A-La2O3 (+2.25% biaxial strain in the (0001) plane) was studied in DFT-PBEsol, where its perpendicular strain ε⊥ along the (0001) normal equals -2.949 %.

Within rev-vdW-DF2, HfO3Sn (R-3) (-1.5% biaxial strain in the (0001) plane) is found to have a perpendicular strain ε⊥ along the (0001) normal of 1.781 %.

alpha-Ti (+1.6% biaxial strain in the (0001) plane) was studied in DFT-PBEsol, where its perpendicular strain ε⊥ along the (0001) normal equals -1.243 %.

Within DFT-PBE, ordered Ge1.5Si1.5N4 (P-6) (-1.5% biaxial strain in the (0001) plane) is found to have a perpendicular strain ε⊥ along the (0001) normal of 0.653 %.

Within DFT-PBE, Cd2SSe (R-3m) (+1.6% biaxial strain in the (0001) plane) is found to have a perpendicular strain ε⊥ along the (0001) normal of -1.420 %.

breithauptite (NiSb) (P63/mmc) (-1% biaxial strain in the (0001) plane) was studied in DFT-r2SCAN, where its perpendicular strain ε⊥ along the (0001) normal equals 0.857 %.

PdAu (R-3m) (+0.5% biaxial strain in the (0001) plane) was studied in DFT-PBEsol, where its perpendicular strain ε⊥ along the (0001) normal equals -0.501 %.

C2Ge3S2 (P3) (+2% biaxial strain in the (0001) plane) was studied in DFT-r2SCAN, where its perpendicular strain ε⊥ along the (0001) normal equals -0.123 %.

wurtzite MgTe (P63mc) (+1% biaxial strain in the (0001) plane) was studied in DFT-PBE, where its perpendicular strain ε⊥ along the (0001) normal equals -0.831 %.

Within DFT-PBE, Cs2O (R-3m) (-2% biaxial strain in the (0001) plane) is found to have a perpendicular strain ε⊥ along the (0001) normal of 1.399 %.

Within DFT-PBEsol, AlInO6Zn3 (R3m) (-1% biaxial strain in the (0001) plane) is found to have a perpendicular strain ε⊥ along the (0001) normal of 0.851 %.

ordered Ga0.2Al0.8As (R3m) (+1.2% biaxial strain in the (0001) plane) was studied in DFT-PBE, where its perpendicular strain ε⊥ along the (0001) normal equals -0.556 %.